Calculated properties

DFT-HSE06 run on gold (space group No. 229) finished: average DOS within approximately ±0.4 eV of the Fermi level = 0.236 states/eV per atom
DFT-r2SCAN run on ordered Ta₀.₆Nb₀.₄C (space group No. 71), neutral Va_Ta center (site 1 of 2), simulation box of 50 atoms finished: average outward relaxation of the first-neighbor shell around the defect = 0.051 Å, displacement d_max of the most displaced host atom = 0.099 Å